First-principles data

[DFT-r2SCAN] C5 Hf2 Nb2 Ti1 [R3m], substitutional Zr on the Ti site (ZrTi), 1 of 4 replaced: density of states within about 0.4 eV of the Fermi level = 0.272 states/eV per atom
[DFT-HSE06] C2 In1 Si1 Ti4 [P-6m2], substitutional Ge on the C site (GeC), 1 of 8 replaced: density of states within about 0.4 eV of the Fermi level = 0.328 states/eV per atom
[DFT-r2SCAN] Y4Sc3InN8 [P2/m], neutral Sc vacancy (site 1 of 2), 32-atom cell, from the pure elements: formation energy = 10.3 eV
[DFT-r2SCAN] Ir1 Sb2(0 1 0) [P2₁/c], film thickness 13.1 Å: electron affinity = 4.7 eV